DFT results

PBE0-D3(BJ)//ωB97X-D3(BJ) gives the gas-phase dissociative ionization e⁻ + GaHBr → GaBr⁺ + H + 2 e⁻ (remark: not checked against measurements) a 0 K thermochemical threshold energy of 10.51 eV.
r²SCAN gives a Ga atom (bonded to 4 O at 1.83 to 1.88 Å) (the lower in coupling of 2 such) in non-crystalline InGaZnO₄ formed by cooling at 3 kelvin per picosecond (defect-free, quenched sample 7) (remark: such values missed their lab check; a learned potential made the glass) a ⁷¹Ga quadrupolar coupling constant C_Q of -6.0 MHz and a quadrupolar asymmetry parameter ηQ of 0.85.